Computed values

P2Te3 (C2/m) | LDA | bulk elastic modulus: 46 GPa